Computed values

We ran HSE06 on r2SCAN+rVV10 geometries on a substrate-free HfO2 film 2 cation layers thick, cut parallel to the (001) plane of the non-polar Pbcn crystal (indexed on a 4.9 × 5.7 × 5.2 Å cell, bare) (remark: not checked against measurements; the film left that phase as it relaxed, and what it became depends on the search; the k-mesh can miss a band edge) and found that its average ionization potential of the two surfaces is 7.79 eV, its electron affinity E_vac − EC (avg. of both sides) is 2.11 eV and its calculated Eg (counting any surface states) is 5.68 eV.

We ran ωB97M-V//ωB97X-D3(BJ) on the gas-phase dissociation CCl3Br⁺ (in loosely held pieces) → CCl3 + Br⁺ (remark: not checked against measurements) and found that its 0 K dissociation energy is 3.93 eV.

When the (201) face of HfSi in Pnma (outer planes as cut: HfSi/Hf/Hf/HfSi at depths of 0.0/0.6/0.7/1.3 Å, axes: 6.9 × 3.8 × 5.2 Å) is calculated with r2SCAN+rVV10//rev-vdW-DF2 (remark: not checked against measurements), the work function Φ is 4.14 eV.

When gaseous OsOF3 (name: trifluorooxoosmium) is calculated with ωB97X-D3(BJ), the zero-point energy is 0.269 eV, the lowest harmonic vibrational frequency is 93 cm⁻¹ and the highest harmonic vibrational frequency is 1132 cm⁻¹.

We ran r2SCAN+rVV10 on the etch step (*N)SiF3 + *Si-F → *N-*Si + SiF4(g), where the two that stay were already bonded before the step (SiF4 leaving, with a neighbour's F; once the site has reacted with 2 HF) on (0001) surface of β-Si3N4 covered with 6.0 F/nm² and 6.0 NH/nm² (1.50 nm² cell) (remark: the saddle covers only part of the step) and found that its silicon-fluorine distance in the transition-state geometry, for the bond that forms is 1.57 Å, its interatomic Si-F distance in the activated complex (bond cleaved by the reaction) is 3.06 Å, its interatomic Si-N distance in the activated complex (bond cleaved by the reaction) is 2.53 Å and its lower bound for the TS imaginary mode (magnitude) is 58 cm⁻¹.

We ran RPBE//rev-vdW-DF2 on the dissociation of adsorbed SiH2CH2CHCH2 into adsorbed SiHCH2CHCH2 and H on the Co/Si-terminated CoSi2(110) surface (remark: not checked against measurements; the surface itself rearranges) and found that its reaction energy E_rxn, non-interacting separate adsorbates is 0.00 eV.

When a nickel substitutional on aluminum in 2H-AlN (neutral, 3 unpaired electrons) is calculated with r2SCAN + T-matrix (remark: not checked against measurements; leaves out scattering by the defect's spin or reorientation), the ν_res for phonon scattering is 5.5 THz.

We ran ωB97M-V/SMD//B3LYP-D4 on H3PO4-induced Si–O bond scission in Si(OSiH3)2(CH3)–OSiH3 (low-k OSG cluster model) in water (3 further explicit waters, etchant at 1 mol/L, associative path) (remark: this method missed its lab check) and found that its G_rel of the reactant complex (RC) at 25 °C, with the infinitely separated reactants set to zero is 28.7 kJ/mol, its Gibbs energy of the addition intermediate at 25 °C measured from the isolated reactants is 87.7 kJ/mol, its free-energy change from the separated reactants to the second transition state (Si–O bond scission accompanied by hydrogen transfer) at 25 °C is 88.0 kJ/mol and its relative Gibbs energy of the post-reaction complex (25 °C, separated reactants as zero) is 23.4 kJ/mol.

We ran rev-vdW-DF2 on the reaction 13/6 MoSi2(s) + Mo((CH3)3CN)2(N(CH3)2)2(g) → Si3N4(s) + 19/6 MoC(s) + 4/3 SiC(s) + 15/2 CH4(g) (remark: this method missed its lab check, putting depositions too far uphill) and found that its ZPE-uncorrected reaction energy (electronic energies only) is -10.04 eV, its free energy of reaction, ΔGr, at 200 °C and a partial pressure of 1 bar for each gas is -14.23 eV, its free energy of reaction, ΔGr, at 300 °C and a partial pressure of 1 bar for each gas is -14.95 eV and its free energy of reaction, ΔGr, at 400 °C and a partial pressure of 1 bar for each gas is -15.66 eV.

When the added Zn atom (originally bonded to 5 F) carrying 1 CH3 (the surface has 1 F fewer) on ZnF2(110) with a single extra ZnF2 formula unit (1.65 nm² cell) is calculated with r2SCAN+rVV10, the Zn Bader charge is 1.09 e, the total net charge on the ligands (Bader) is -0.29 e, the displacement of the Zn atom away from the surface is 1.00 Å, the bond length from the Zn atom to its nearest bonded surface atom is 1.87 Å and the CN of Zn to the surface (remaining bonds, excluding ligands) is 2.

We ran PBE0-D3(BJ) on the gas-phase reaction Ir(thd)(chd) → Ir(chd) + thd (chd: 1,3-cyclohexadiene, thd: 2,2,6,6-tetramethyl-3,5-heptanedionato) (remark: not checked against measurements) and found that its bond dissociation enthalpy at 298 K is 503.9 kJ/mol and its reaction entropy at a temperature of 298 K and a pressure of 1 bar is 239 J/(mol K).

When gaseous TeH (name: tellurium monohydride) is calculated with PBE0-D3(BJ)//ωB97X-D3(BJ) (remark: not checked against measurements), the VIE is 9.06 eV, the IE_ad is 9.06 eV, the EA (vertical) is 1.98 eV and the vertical electron detachment energy of the anion is 1.98 eV.

When Be on In's site in ZnInGaO4 in R3m is calculated with r2SCAN with HSE06 band edges + a polaron self-interaction correction (remark: a charge may not be stable; such peaks were too low in GaN; this method missed its lab check on levels), the peak photon energy emitted if electron capture by the 0 charge state is radiative is 1.16 eV.

When an O atom (bonded to 1 In and 2 Ga; 3.84 Å from the defect) at interstitial H (charge +1; as a hydroxyl; nearest metals In at 2.5 Å, Ga at 2.5 Å, In at 2.6 Å, Ga at 3.0 Å and Ga at 3.0 Å) in amorphous indium gallium zinc oxide with an atomic ratio of In:Ga:Zn = 1:2:1 is calculated with r²SCAN (remark: not checked against measurements; a learned potential made the glass; includes a lasting rearrangement of the glass; without the cell's charged background, about 0.2 eV higher per unit of positive charge; with the core hole its sign may differ), the initial-state O 1s core-level binding energy shift relative to the O average in the defect-free film is -0.21 eV and the initial-state chemical shift of the O 1s XPS binding energy from the same atom's defect-free value is -0.04 eV.

When gaseous ZnHBr (name: bromohydridozinc) is calculated with binary-encounter-Bethe (BEB) theory on Hartree-Fock orbitals with an ωB97M-V threshold (remark: not checked against measurements), the total electron ionization (EI) cross-section maximum is 7.46 Å² and the electron energy E_max at peak ionization cross section is 65 eV.

When a missing titanium atom in TiSi2 in Fddd (with a the shortest axis and c the longest) is calculated with PBEsol + transition-state theory with r2SCAN vibrations (remark: the same calculation in r2SCAN missed its lab check on diffusion in compounds), the log10(D_defect,c / cm² s⁻¹) at 300 °C is -33.9.